DFT results

Hf2Ni3Ru3Zr4 in I4/mmm was studied in DFT-r2SCAN (remark: doubtful: the cell and its end members may not have kept one structure), where its ΔH_mix relative to HfZr2Ru3 (P4/mmm) and HfZr2Ni3 (P4/mmm) equals 46.27 meV atom⁻¹.